Calculated properties

Experiment gives In2HgTe4 (I-42m) a bulk modulus of 29.9 GPa (defect stannite, single crystal, 77 K, ultrasonic). With PET-OMAD-S (machine-learned potential), we obtain for defect stannite In2HgTe4 a bulk elastic modulus of 28 GPa. With GGA-PBEsol, we obtain for a (0 1 0)-oriented surface of Al5NiCo [Cm] (5.6 Å thick film) an electron work function of 4.41 eV. With HSEsol, we obtain for SnSi2 [I4_1/amd] a computed band gap of 0.62 eV. Calculations on the (110) surface of Ba2AgSb [Fm-3m] (11.6 Å film) with GGA-PBEsol yield an electron affinity (EA) of 2.69 eV. Calculations on a lead substitutional on chromium in Cr2WP3 [P-6m2] (1 of 8 replaced) with GGA-PBEsol yield a N(E) within ~0.4 eV of E_F of 0.610 states/eV per atom. With HSE06@PBE, we obtain for a (11-20)-oriented surface of ordered Cd0.5Zn0.5Te [R3m] (6.8 Å thick film) an electron affinity (EA) of 3.49 eV. Calculations on beta-titanium trichloride [P6_3/mcm] with PBE+D3(BJ) yield a maximum site-projected spin moment of 0.057 μB. Calculations on a (1 1 1)-oriented surface of Au3Li [Pm-3m] (9.2 Å thick film) with RPBE+D3 yield an electron work function of 4.04 eV. Calculations on a neutral iridium antisite on the tungsten site in IrWO4 [Cmmm] (supercell of 24 atoms) with GGA-PBEsol yield a mean radial displacement of the defect's first coordination shell (positive outward) of 0.038 Å and a largest displacement of a host atom of 0.089 Å. Calculations on ZrTaC2 [P4/mmm] with WC yield a Voigt–Reuss–Hill shear modulus of 211.0 GPa, an E_Hill of 510.3 GPa, a VRH Poisson's ratio of 0.209, a v_L (polycrystal) of 7.423 km s⁻¹, an isotropic aggregate V_S of 4.502 km s⁻¹ and a θ_D from the mean sound velocity of 650.4 K. Calculations on ScBN2 [Pmn2_1] with GGA-PBEsol (remark: doubtful) yield an ε_∞ (isotropic average) of 7.992. Calculations on Ga2Tl2SeS3 [Pma2] with GGA-PBEsol yield a hole effective mass m_h* harmonically averaged over directions of 0.547 mₑ.